crystal, space group, system, method, net spin on all the Ag atoms [electrons], net spin on all the Ga atoms [electrons], net spin on all the N atoms [electrons]
wurtzite GaN, P63mc, "Ag on Ga's site, charge +1, spin 3/2, about C3v symmetry", DD-PBE0 on HSE06 geometries, 0.55, -0.01, 2.45